[DFT-HSE06] diamond cubic Si, Ga–B defect pair (Ga_Si–B_Si), charge -1, spin 1/2, about C3v symmetry, nucleus: Si with 3 Si at 2.34 to 2.37 Å and 1 Ga at 2.43 Å, 3.96 Å from the atom with the most spin, mean of 3 alike (remark: probably depends on the cell's size; the isotropic part lacks core polarization): ²⁹Si HFC Axx (principal value of smallest magnitude) = 0.39 MHz, ²⁹Si A-tensor principal component of second-largest magnitude = 1.06 MHz, largest-magnitude principal component of A(²⁹Si) = -7.89 MHz